V_O–F complex near the a-SiO2/a-InGaZnO4 interface, model 2 (5.7 Å into the a-SiO2 from interface 2) was studied in HSE06 (remark: one site in one model; not checked against measurements), where its passivation reaction energy (negative if exothermic) exchanging atoms with F2 molecules (Fermi level at mid-gap of amorphous InGaZnO4) equals -4.63 eV and its passivation reaction energy (negative if exothermic) from HF, releasing 1/2 H2 (Fermi level at mid-gap of amorphous InGaZnO4) equals -1.72 eV.

an O vacancy with added 2 F near the interface of amorphous Al2O3 on amorphous InGaZnO4 (1.5 Å into the amorphous InGaZnO4 from interface 1) was studied in r2SCAN (remark: one site in one model; a nearby site is lower; a lower state of another sort isn't counted; a lower structure may be missing; not checked against measurements), where its passivation reaction energy (negative if exothermic) exchanging atoms with F2 molecules (Fermi level at mid-gap of amorphous InGaZnO4) equals -6.42 eV and its passivation reaction energy (negative if exothermic) from 2 HF, releasing H2 (Fermi level at mid-gap of amorphous InGaZnO4) equals -0.78 eV.

a carbon dangling bond (three silicon neighbors) with added fluorine near the interface between SiO2 and the polar faces of 4H-SiC (interface 2 (SiO2 on the carbon face, (000-1), of 4H-SiC), 0.9 Å into the 4H-SiC) was studied in r2SCAN (remark: one site in one model; the site was built around H, so may be tight; a lower structure may be missing; not checked against measurements), where its passivation reaction energy (negative if exothermic) exchanging atoms with F2 molecules (Fermi level at mid-gap of 4H-SiC) equals -2.56 eV and its passivation reaction energy (negative if exothermic) from HF, releasing 1/2 H2 (Fermi level at mid-gap of 4H-SiC) equals 0.26 eV.

an O vacancy with added 2 F near the interface of amorphous Al2O3 on amorphous InGaZn4O7 (0.1 Å into the amorphous Al2O3 from interface 1) was studied in HSE06 (remark: one site in one model; a nearby site is lower; a lower state of another sort isn't counted; a lower structure may be missing; not checked against measurements), where its passivation reaction energy (negative if exothermic) exchanging atoms with F2 molecules (Fermi level at mid-gap of amorphous InGaZn4O7) equals -6.21 eV and its passivation reaction energy (negative if exothermic) from 2 HF, releasing H2 (Fermi level at mid-gap of amorphous InGaZn4O7) equals -0.40 eV.

Within HISS, V_O–F complex near the a-HfO2/a-InGa3Zn2O8 interface (0.2 Å into the a-HfO2 from interface 1) (remark: one site in one model; includes a wider rearrangement of the stack; a lower structure may be missing; not checked against measurements) is found to have a passivation reaction energy (negative if exothermic) exchanging atoms with F2 molecules (Fermi level at mid-gap of amorphous InGa3Zn2O8) of -2.35 eV and a passivation reaction energy (negative if exothermic) from HF, releasing 1/2 H2 (Fermi level at mid-gap of amorphous InGa3Zn2O8) of 0.69 eV.

Within HISS, an O vacancy with added 2 F near the interface of amorphous HfO2 on amorphous In2O3 (1.0 Å into the amorphous HfO2 from interface 1) (remark: one site in one model; a lower structure may be missing; not checked against measurements) is found to have a passivation reaction energy (negative if exothermic) exchanging atoms with F2 molecules (Fermi level at mid-gap of amorphous In2O3) of -5.68 eV and a passivation reaction energy (negative if exothermic) from 2 HF, releasing H2 (Fermi level at mid-gap of amorphous In2O3) of 0.41 eV.